Simulation summary

G0W0 from HSE06 with spin-orbit coupling run on rhombohedral Ga2SnTe in R3m, start: HSE06 finished: G0W0 class margin = 0.13 eV
r²SCAN+rVV10 run on tetragonal BaCl2 (barium chloride) in P42/mnm, (100) face finished: ionization energy = 6.42 eV
r²SCAN+rVV10 run on GaGeO2 in C2/m, no spin finished: volume per atom = 15.3 A^3/atom
rev-vdW-DF2 run on monoclinic BiGaCl6 in Cm finished: enthalpy of formation = -1.15 eV/atom
r2SCAN run on monoclinic Ti6Ge in C2/c finished: volume per atom = 16.9 A^3/atom
r2SCAN run on hexagonal WRe6C3N in P63mc finished: enthalpy of formation = -0.09 eV/atom
r²SCAN+rVV10 run on hexagonal CaMg4Te5 in P63/mmc finished: first-stage gravimetric tellurium release capacity = 65.8 %
r2SCAN run on delafossite CuCoO2 in R-3m, (01-12) face, no spin finished: surface energy σ = 1.30 J m-2
r2SCAN run on tetragonal TaVO5 in P4/n finished: elastic shear modulus = 56 GPa, modulus of elasticity = 125 GPa
HSE06 run on Cs2NiAs2 in Pmma finished: calculated band gap = 1.63 eV
r²SCAN+DMFT at 600 K run on hexagonal Ba2LaTi3H3O6 in P63/mmc, double counting: following, kelvin: 600 finished: magnetic-ion contribution to the states at the poorer edge of the DMFT gap (0 if there is no gap or a wide band sets it) = 0.00 %
r²SCAN+rVV10 run on CuSc2Te2F4 in C2/m finished: D_calc = 4.44 g/cm3, energy relative to competing phases = 44 meV/atom, cohesion energy = 5.12 eV/atom, total density of states (TDOS) at EF = 0.17 per eV per atom
HSE06 run on CdCN2 in R-3m finished: calculated band gap = 3.63 eV
r2SCAN run on orthorhombic SrTiC in Cmme (remark: the magnetic order is undecided) finished: magnetic moment per atom = 0.07 μB/atom
r2SCAN run on hexagonal Ni3Pt in P63/mmc finished: largest site-resolved magnetic moment = 0.88 μB, saturation magnetic polarisation Js = 0.69 T, absolute spin polarisation at the Fermi level = 69 %, E(lowest non-FM order) − E(FM) = 48 meV per magnetic atom [experiment: Ni0.75Pt0.25 (alloy): saturation moment per atom = 0.44 μB]
AFQMC on cohesion (with the RPA's size correction) run on hexagonal MoN2 (molybdenum dinitride) in P-6m2 finished: auxiliary-field QMC cohesive energy E_coh = 5.75 eV/atom, correlation fraction of the cohesive energy (E_coh^corr/E_coh) = 79 %
r2SCAN run on monoclinic Zr4NiSi4 in C2/m finished: enthalpy of formation = -0.97 eV/atom
r2SCAN run on orthorhombic Sm4EuNi3C in Cmcm finished: D_calc = 7.76 g/cm3, energy relative to competing phases = 46 meV/atom, total density of states (TDOS) at EF = 0.57 per eV per atom
r²SCAN+rVV10 run on WOI2 in P-1 finished: enthalpy of formation = -0.88 eV/atom
r²SCAN+rVV10 run on monoclinic Zn3Sb2P4 in P21 finished: enthalpy of formation = -0.17 eV/atom
r²SCAN+rVV10 run on monoclinic LaSbTe3 in P2/m finished: volume per atom = 32.0 A^3/atom
r2SCAN run on tetragonal MgAl2Se4 in I-4 finished: D_calc = 3.66 g/cm3, energy relative to competing phases = -29 meV/atom, cohesion energy = 3.88 eV/atom
r²SCAN+rVV10 run on orthorhombic SiTe2Se2 in Pca21 finished: magnetic moment per atom = 0.00 μB/atom
r2SCAN run on tetragonal Fe3Ir4Ga in P4/mmm finished: magnetic moment per atom = 0.61 μB/atom